Calculated properties

According to scalar-relativistic ωB97M-V, an isolated pair of neutral O and Kr atoms (lowest electronic state found, relative to the separate atoms) (remark: not checked against measurements) has an interaction potential at an internuclear distance of 1.6 Å of 1.838 eV, an interaction potential at an internuclear distance of 1.8 Å of 1.211 eV, an interaction potential at an internuclear distance of 2 Å of 1.218 eV, an interaction potential at an internuclear distance of 2.2 Å of 0.563 eV, an interaction potential at an internuclear distance of 2.4 Å of 0.240 eV and an interaction potential at an internuclear distance of 2.6 Å of 0.087 eV.
At the scalar-relativistic MP2 level, the F + Y system (two neutral atoms in free space) (lowest electronic state found, relative to the separate atoms) (remark: not checked against measurements) shows an interaction potential at an internuclear distance of 0.45 Å of 980.5 eV, an interaction potential at an internuclear distance of 0.5 Å of 732.9 eV, an interaction potential at an internuclear distance of 0.6 Å of 422.7 eV, an interaction potential at an internuclear distance of 0.7 Å of 242.3 eV, an interaction potential at an internuclear distance of 0.8 Å of 138.9 eV and an interaction potential at an internuclear distance of 0.9 Å of 80.83 eV.
At the scalar-relativistic r2SCAN level, the Ne + Ag system (two neutral atoms in free space) (lowest electronic state found, relative to the separate atoms) (remark: not checked against measurements) shows an interaction potential at an internuclear distance of 0.5 Å of 932.0 eV, an interaction potential at an internuclear distance of 0.6 Å of 520.6 eV, an interaction potential at an internuclear distance of 0.7 Å of 308.1 eV, an interaction potential at an internuclear distance of 0.8 Å of 190.7 eV, an interaction potential at an internuclear distance of 0.9 Å of 121.5 eV and an interaction potential at an internuclear distance of 1 Å of 78.64 eV.
According to scalar-relativistic LDA, the Ni + Rh system (two neutral atoms in free space) (lowest electronic state found, relative to the separate atoms) (remark: not checked against measurements) has an interaction potential at an internuclear distance of 0.7 Å of 554.1 eV, an interaction potential at an internuclear distance of 0.8 Å of 316.2 eV, an interaction potential at an internuclear distance of 0.9 Å of 187.5 eV, an interaction potential at an internuclear distance of 1 Å of 112.9 eV, an interaction potential at an internuclear distance of 1.1 Å of 67.44 eV and an interaction potential at an internuclear distance of 1.2 Å of 39.39 eV.
At the scalar-relativistic r2SCAN level, an isolated pair of neutral Be and Cr atoms (lowest electronic state found, relative to the separate atoms) (remark: not checked against measurements) shows an interaction potential at an internuclear distance of 0.07 Å of 12037.2 eV, an interaction potential at an internuclear distance of 0.1 Å of 7093.4 eV, an interaction potential at an internuclear distance of 0.125 Å of 4986.5 eV, an interaction potential at an internuclear distance of 0.15 Å of 3682.0 eV, an interaction potential at an internuclear distance of 0.2 Å of 2177.7 eV and an interaction potential at an internuclear distance of 0.25 Å of 1366.8 eV.
At the scalar-relativistic MP2 level, the He + Ag system (two neutral atoms in free space) (lowest electronic state found, relative to the separate atoms) (remark: not checked against measurements) shows an interaction potential at an internuclear distance of 0.3 Å of 829.1 eV, an interaction potential at an internuclear distance of 0.35 Å of 572.8 eV, an interaction potential at an internuclear distance of 0.4 Å of 402.3 eV, an interaction potential at an internuclear distance of 0.45 Å of 287.9 eV, an interaction potential at an internuclear distance of 0.5 Å of 210.1 eV and an interaction potential at an internuclear distance of 0.6 Å of 118.2 eV.
According to scalar-relativistic ωB97M-V, the K + Ca system (two neutral atoms in free space) (lowest electronic state found, relative to the separate atoms) (remark: not checked against measurements) has an interaction potential at an internuclear distance of 0.5 Å of 865.6 eV, an interaction potential at an internuclear distance of 0.6 Å of 529.1 eV, an interaction potential at an internuclear distance of 0.7 Å of 340.3 eV, an interaction potential at an internuclear distance of 0.8 Å of 215.5 eV, an interaction potential at an internuclear distance of 0.9 Å of 138.7 eV and an interaction potential at an internuclear distance of 1 Å of 94.90 eV.
At the scalar-relativistic ωB97M-V level, the Be + Rh system (two neutral atoms in free space) (lowest electronic state found, relative to the separate atoms) (remark: not checked against measurements) shows an interaction potential at an internuclear distance of 0.125 Å of 8312.3 eV, an interaction potential at an internuclear distance of 0.15 Å of 6016.1 eV, an interaction potential at an internuclear distance of 0.2 Å of 3539.2 eV, an interaction potential at an internuclear distance of 0.25 Å of 2290.2 eV, an interaction potential at an internuclear distance of 0.3 Å of 1530.8 eV and an interaction potential at an internuclear distance of 0.35 Å of 1044.7 eV.
According to scalar-relativistic r2SCAN, an isolated pair of neutral Ti and Cr atoms (lowest electronic state found, relative to the separate atoms) (remark: not checked against measurements) has an interaction potential at an internuclear distance of 0.2 Å of 9938.2 eV, an interaction potential at an internuclear distance of 0.25 Å of 6172.8 eV, an interaction potential at an internuclear distance of 0.3 Å of 3973.8 eV, an interaction potential at an internuclear distance of 0.35 Å of 2656.2 eV, an interaction potential at an internuclear distance of 0.4 Å of 1850.4 eV and an interaction potential at an internuclear distance of 0.45 Å of 1340.7 eV.
At the scalar-relativistic PBE0 level, the C + Y system (two neutral atoms in free space) (lowest electronic state found, relative to the separate atoms) (remark: not checked against measurements) shows an interaction potential at an internuclear distance of 0.4 Å of 968.0 eV, an interaction potential at an internuclear distance of 0.45 Å of 701.0 eV, an interaction potential at an internuclear distance of 0.5 Å of 520.7 eV, an interaction potential at an internuclear distance of 0.6 Å of 304.2 eV, an interaction potential at an internuclear distance of 0.7 Å of 183.2 eV and an interaction potential at an internuclear distance of 0.8 Å of 109.2 eV.
According to scalar-relativistic ωB97M-V, the H + Ta system (two neutral atoms in free space) (lowest electronic state found, relative to the separate atoms) (remark: not checked against measurements; lacks spin-orbit coupling, which matters here) has an interaction potential at an internuclear distance of 0.45 Å of 173.9 eV, an interaction potential at an internuclear distance of 0.5 Å of 128.4 eV, an interaction potential at an internuclear distance of 0.6 Å of 72.03 eV, an interaction potential at an internuclear distance of 0.7 Å of 41.87 eV, an interaction potential at an internuclear distance of 0.8 Å of 24.81 eV and an interaction potential at an internuclear distance of 0.9 Å of 14.64 eV.
According to scalar-relativistic CCSD(T), an isolated pair of neutral He and Tl atoms (lowest electronic state found, relative to the separate atoms) (remark: not checked against measurements) has an interaction potential at an internuclear distance of 0.35 Å of 750.0 eV, an interaction potential at an internuclear distance of 0.4 Å of 531.6 eV, an interaction potential at an internuclear distance of 0.45 Å of 384.6 eV and an interaction potential at an internuclear distance of 0.5 Å of 283.9 eV.
According to scalar-relativistic MP2, an isolated pair of neutral Al and Sb atoms (lowest electronic state found, relative to the separate atoms) (remark: not checked against measurements) has an interaction potential at an internuclear distance of 0.2 Å of 11640.2 eV, an interaction potential at an internuclear distance of 0.25 Å of 7178.1 eV, an interaction potential at an internuclear distance of 0.3 Å of 4779.7 eV, an interaction potential at an internuclear distance of 0.35 Å of 3330.4 eV, an interaction potential at an internuclear distance of 0.45 Å of 1697.8 eV and an interaction potential at an internuclear distance of 0.5 Å of 1254.9 eV.
According to scalar-relativistic MP2, the Li + Pt system (two neutral atoms in free space) (lowest electronic state found, relative to the separate atoms) (remark: not checked against measurements) has an interaction potential at an internuclear distance of 0.125 Å of 9656.4 eV, an interaction potential at an internuclear distance of 0.15 Å of 6855.8 eV, an interaction potential at an internuclear distance of 0.2 Å of 3782.6 eV, an interaction potential at an internuclear distance of 0.25 Å of 2309.6 eV, an interaction potential at an internuclear distance of 0.3 Å of 1515.9 eV and an interaction potential at an internuclear distance of 0.35 Å of 1036.9 eV.
According to scalar-relativistic LDA, the Zn + Au system (two neutral atoms in free space) (lowest electronic state found, relative to the separate atoms) (remark: not checked against measurements) has an interaction potential at an internuclear distance of 1.4 Å of 28.29 eV, an interaction potential at an internuclear distance of 1.5 Å of 17.04 eV, an interaction potential at an internuclear distance of 1.6 Å of 9.817 eV, an interaction potential at an internuclear distance of 1.8 Å of 2.285 eV, an interaction potential at an internuclear distance of 2 Å of -0.605 eV and an interaction potential at an internuclear distance of 2.2 Å of -1.524 eV.
According to scalar-relativistic LDA, an isolated pair of neutral N and Cl atoms (lowest electronic state found, relative to the separate atoms) (remark: not checked against measurements) has an interaction potential at an internuclear distance of 0.1 Å of 8938.2 eV, an interaction potential at an internuclear distance of 0.125 Å of 6282.3 eV, an interaction potential at an internuclear distance of 0.15 Å of 4649.9 eV, an interaction potential at an internuclear distance of 0.2 Å of 2793.5 eV, an interaction potential at an internuclear distance of 0.25 Å of 1784.7 eV and an interaction potential at an internuclear distance of 0.3 Å of 1184.3 eV.